Formula	Case	Functional	Remark	O 1s XPS peak position on a binding-energy scale zeroed at the adsorbate-free surface's vacuum level and calibrated with one measured line [eV]	O 1s binding energy shift relative to the substrate peak [eV]
clean α-Al2O3(0001) surface	surface O atom (bonded to 3 Al, and to W of the adsorbate; 0.1 Å above the adsorbate-free surface's top heavy atom) beside intact adsorbed W(NtBu)2(NMe2)2, adsorbed at a surface density of 0.73 × 10¹⁴ per cm²	PBEsol ΔSCF on r²SCAN+rVV10 geometries	its lab check passed, but had no case like this	535.75	0.29
α-cristobalite SiO2(101) slab with single (Q3) silanols at a coverage of 4.9 nm⁻²	surface O atom (bonded to H and Si, and to Ti of the adsorbate; level with the adsorbate-free surface's top heavy atom) beside intact adsorbed TiI4, adsorbed at a surface density of 0.61 × 10¹⁴ per cm²	PBEsol ΔSCF on r²SCAN+rVV10 geometries	its lab check passed, but had no case like this	538.71	0.77
clean (001)-oriented monoclinic HfO2 surface	surface O atom (bonded to H and 2 Hf; donating an H bond to S; 0.1 Å above the adsorbate-free surface's top heavy atom) beside reacted H2S (split into SH (on Hf) and H (on O)), adsorbed at a surface density of 0.95 × 10¹⁴ per cm²	PBEsol ΔSCF on r²SCAN+rVV10 geometries	its lab check passed, but had no case like this; the surface is metastable, as it has a lower form; other products may be lower	537.41	1.22